Calculated properties

At the r²SCAN level, NbTiGe (space group I4/mmm) shows a formation energy of -0.6 eV/atom.
According to HSE, Sr3Ga2S6 (space group I4/mmm) has a formation energy of -1.5 eV/atom.